{"formula": "loss of one H atom from adsorbed MoO(OH)Br2 to the Mo(111) surface, leaving MoO2Br2* and H*", "xc": "r²SCAN+rVV10//rev-vdW-DF2", "remark": "the same calculation in rev-vdW-DF2 missed its lab check; only an estimate, as no saddle converged", "activation barrier from the adsorbed reactant [eV]": 0.66}
{"formula": "loss of one H atom from adsorbed CHCHCHCHCH to the Co(0001) surface, leaving CHCHCHCHC* and H*", "xc": "r²SCAN+rVV10//rev-vdW-DF2", "remark": "the same calculation in rev-vdW-DF2 missed its lab check", "activation barrier from the adsorbed reactant [eV]": 0.69}
{"formula": "CO loss from cyclo[C(CC)CHCHC(CO)CHCH]* on Ru(10-11) to give cyclo[C(CC)CHCHCCHCH]* and CO*", "xc": "optB88-vdW//rev-vdW-DF2", "remark": "the same calculation in rev-vdW-DF2 missed its lab check", "activation barrier from the adsorbed reactant [eV]": 0.88}
{"formula": "reaction IrO(EtCp)* → Ir(EtCp)* + O* on Ir(211)", "xc": "rev-vdW-DF2", "remark": "this method missed its lab check", "activation barrier from the adsorbed reactant [eV]": 0.35}
{"formula": "formation of surface-bound EtCp and one O adatom from the adsorbed ring species cyclo[C(CH2CH3)(O)CHCHCHCH] on Rh(211)", "xc": "rev-vdW-DF2", "remark": "this method missed its lab check", "activation barrier from the adsorbed reactant [eV]": 0.44}
{"formula": "elementary step CH3C(N)NCH(CH)CH2* → CH3C(N)N* + CH2CHCH* on CoAl(110) with mixed Al/Co termination", "xc": "r²SCAN+rVV10//rev-vdW-DF2", "remark": "the same calculation in rev-vdW-DF2 missed its lab check; the slab's lower magnetic state isn't used", "activation barrier from the adsorbed reactant [eV]": 0.66}
{"formula": "reaction HN(CH3)2* → N(CH3)2* + H* on Si-terminated ZrSi2(021) (axes c < a < b)", "xc": "optB88-vdW//rev-vdW-DF2", "remark": "the same calculation in rev-vdW-DF2 missed its lab check", "activation barrier from the adsorbed reactant [eV]": 0.78, "energy of the transition state relative to the gas-phase reactant [eV]": -0.27}
{"formula": "bond-breaking step that turns adsorbed NHCHCHN into adsorbed NCHCHN plus hydrogen adatom on Al/Ni-terminated NiAl(110)", "xc": "r²SCAN+rVV10//rev-vdW-DF2", "remark": "the same calculation in rev-vdW-DF2 missed its lab check", "activation barrier from the adsorbed reactant [eV]": 1.06}
{"formula": "bond-breaking step that turns adsorbed CH3CCHC into adsorbed CH2CCHC plus hydrogen adatom on Ni/Si-terminated NiSi(111)", "xc": "r²SCAN+rVV10//rev-vdW-DF2", "remark": "the same calculation in rev-vdW-DF2 missed its lab check", "activation barrier from the adsorbed reactant [eV]": 1.27}
{"formula": "bond-breaking step that turns adsorbed CH3N(CH)CH2 into adsorbed CH3N(CH)CH plus hydrogen adatom on Al/Rh-terminated RhAl(110)", "xc": "r²SCAN+rVV10//rev-vdW-DF2", "remark": "the same calculation in rev-vdW-DF2 missed its lab check", "activation barrier from the adsorbed reactant [eV]": 0.75}
{"formula": "reaction cyclo[C(CHCH)CCCHCH]* → cyclo[C(CH)CCCHCH]* + CH* on Si-terminated NiSi2(111)", "xc": "RPBE//rev-vdW-DF2", "remark": "the surface itself rearranges", "activation barrier from the adsorbed reactant [eV]": 2.05}
{"formula": "splitting of chemisorbed Co(CO) into a cobalt adatom and adsorbed CO on CoSi2(110) with a mixed cobalt/silicon termination", "xc": "RPBE//rev-vdW-DF2", "activation barrier from the adsorbed reactant [eV]": 0.62}
{"formula": "splitting of surface-bound MoO2Cl into surface-bound MoOCl and one oxygen adatom on the molybdenum/silicon-terminated (110) face of tetragonal MoSi2", "xc": "rev-vdW-DF2", "remark": "this method missed its lab check", "activation barrier from the adsorbed reactant [eV]": 0.24}
{"formula": "the reaction CH3CH* → CH3C* + H* on Al-terminated γ-TiAl(110)", "xc": "rev-vdW-DF2", "remark": "this method missed its lab check", "activation barrier from the adsorbed reactant [eV]": 0.41}
{"formula": "reaction Ru(dmbd)* → Ru(CH3C(CH2)C(CH2)CH2)* + H* on Al-terminated RuAl(100)", "case": "dmbd: 2,3-dimethylbutadiene", "xc": "r²SCAN+rVV10//rev-vdW-DF2", "remark": "the same calculation in rev-vdW-DF2 missed its lab check; the barrier may be too low, as DFT didn't follow the whole path", "activation barrier from the adsorbed reactant [eV]": 0.89}
{"formula": "surface decomposition of CHNH2* to CNH2* + H* on the Si termination of TiSi2(111) in the C54 phase", "xc": "rev-vdW-DF2", "remark": "this method missed its lab check", "activation barrier from the adsorbed reactant [eV]": 0.86}